Computed values

ZrTaC2 (R-3m), ε_[0001] = +1.2%, uniaxial
functional: PW91
electronic DOS in a window of about ±0.2 eV centered on the Fermi energy: 0.285 states/eV per atom
average electron speed at the Fermi level: 7.238 10⁵ m/s

ThIrAl (P-62m), at the lattice parameters of ThIrGa
functional: r2SCAN meta-GGA
mean nearest-neighbor separation: 2.795 Å
⟨dNN⟩ (Al site, 12-fold coordination): 3.044 Å